Compound, Symmetry, System, Theory, Remark, Substitutional energy [eV]
ZrNb2WN4, P3m1, "Ta substituting for Nb (site 1 of 2), 1 in 8", DFT-PBEsol, -, 0.06
BaHfO₆SrZr, "P2₁, no. 4", "point defect Sc_{Ba}, sublattice concentration 1/4", DFT-HSE06, doubtful: it includes the strain energy of another functional's geometry, 1.91
HgSeTeZn, "P4̄m2, no. 115", "point defect Ga_{Zn} (next to 4 Se), sublattice concentration 1/8", AM05, doubtful: it includes the strain energy of another functional's geometry, 0.44
CaPb₂SrTe₄, "P2/m, no. 10", "point defect Bi_{Pb} (site 1 of 2), sublattice concentration 1/8", DFT-r2SCAN, -, 1.71
GeNi₂, "P6₃/mmc, no. 194", "point defect Zr_{Ni} (14-fold site), sublattice concentration 1/24", DFT-PBEsol, -, -0.25
Cu2In, Fd-3m, "Cd substituting for In, 1 in 8", PET-OMAD-S (machine-learned potential), -, 0.04
AlCa₂GaIr₂, "C2/c, no. 15", "point defect Ag_{Ir}, sublattice concentration 1/8", optB88-vdW, doubtful: it includes the strain energy of another functional's geometry, 0.97
IrCo5Al6, C2/m, "Cu substituting for Co (site 1 of 3), 1 in 15", DFT-PBEsol, -, 1.07
InNi₃, "Pm3̄m, no. 221", "point defect Ru_{In}, sublattice concentration 1/8", PET-OMat-S (machine-learned potential), -, 0.53
cubic Hf₃N₄, "I4̄3d, no. 220", "point defect Li_{Hf}, sublattice concentration 1/12", PET-OMat-S (machine-learned potential), -, 5.76
LaO₄Ta, "Cmc2₁, no. 36", "point defect Ir_{Ta}, sublattice concentration 1/4", vdW-DF-C09, doubtful: it includes the strain energy of another functional's geometry, 8.55
CuO, "P4₂/mmc, no. 131", "point defect Bi_{Cu}, sublattice concentration 1/16", SG4, doubtful: it includes the strain energy of another functional's geometry, 0.09
Al₂BrClS₂, "Cm, no. 8", "point defect N_{S} (site 2 of 2), sublattice concentration 1/12", rVV10, -, 2.24
ordered Mg₀.₅Zn₀.₅La, "P4/mmm, no. 123", "point defect Y_{La}, sublattice concentration 1/16", DFT-PBEsol, -, -0.01
LaO₈Ta₂Y, "C2, no. 5", "point defect Zr_{Ta} (site 1 of 2), sublattice concentration 1/4", DFT-r2SCAN, -, 1.43
TiIrGe, P-62c, "Ga substituting for Ge, 1 in 12", DFT-r2SCAN, -, -0.15
LiAgAl2S4, I-4, "Sb substituting for S, 1 in 16", PET-OMat-S (machine-learned potential), -, 3.15
MnNNi₂Pt, "P4/mmm, no. 123", "point defect Cd_{Mn}, sublattice concentration 1/8", DFT-r2SCAN, -, 1.91
Ge₇Ta₁₀, "P3̄1m, no. 162", "point defect Zn_{Ge} (6-fold site), sublattice concentration 1/14", DFT-PBEsol, -, 0.84
Nb₃Sb₂Te₅, "I4̄3m, no. 217", "point defect P_{Te} (4-fold site), sublattice concentration 1/20", PET-OMAD-S (machine-learned potential), -, 0.70
wurtzite BP, "P6₃mc, no. 186", "point defect As_{B}, sublattice concentration 1/24", DFT-PBEsol, -, 4.36
Cu₂O₃Sr, "Cmmm, no. 65", "point defect Ce_{Sr}, sublattice concentration 1/6", OFR2, doubtful: it includes the strain energy of another functional's geometry, -2.06
Hf₃STe₅, "P3m1, no. 156", "point defect Sb_{Te} (site 5 of 5), sublattice concentration 1/20", rVV10, -, 1.32
GePd₂, "P31m, no. 157", "substitutional vanadium on the Pd site (11-fold site), sublattice concentration 1/18", WC, doubtful: it includes the strain energy of another functional's geometry, 1.14